Simulation summary

1. ScHf2Mg2 (space group #139): MS2 average volume per atom 21.8 Å3/atom